- crystalline InGaZnO4 (R3m) containing 4.9×10²⁰ cm⁻³ of substitutional W on 4% of the In positions, crystal with Ga and Zn in separate layers, periodic array of neutral dopants, at the undoped r2SCAN lattice, site symmetry 3m, no spin-orbit coupling: LAK on r²SCAN geometries (remark: not checked against measurements; dopant states pin the Fermi level, so the carrier count is an estimate) band centre of the lowest spin-majority W d band within the conduction band, measured from the valence band maximum 2.20 eV, onset of the lowest majority-spin W d-derived states in the conduction band above the VBM 2.18 eV, top of the lowest tungsten d level, majority spin, in the conduction band, above the valence band edge 2.27 eV, occupied fraction of the lowest W d-derived majority-spin level inside the conduction band 100 %, W character of the lowest majority spin W d-derived conduction-band level 73 %